Simulation summary

LDA gives HfSe2 [P6_3/mmc] (remark: doubtful: it includes the strain energy of another functional's geometry) a relative energy (octahedral 1T polymorph taken as zero) of 171.8 meV/atom.